Formula	Space group	Method	Density of states at the Fermi level [per eV per atom]
Sc6Si2SeS3	C2/m	r²SCAN	0.30
IrFe3	Immm	r²SCAN	0.38
Ga8Zn2Pt	C2/m	r²SCAN	0.28
PdNi2Ge2	Immm	r²SCAN	0.41
Bi2Pd2Ba	I4/mmm	r²SCAN+rVV10	0.39
Al2In2Y3	C2/m	r²SCAN	0.68
Pt2IrZr	P4/mmm	r²SCAN	0.67
RhZrSi	P-62m	r²SCAN	0.64
Ga4Co3Mg2	Fmmm	r²SCAN	0.34
TiNbSi	P-62m	r²SCAN	0.59
PdRh9Cr2	P4/mmm	r²SCAN	0.91
In4Mg	P4/mmm	r²SCAN	0.38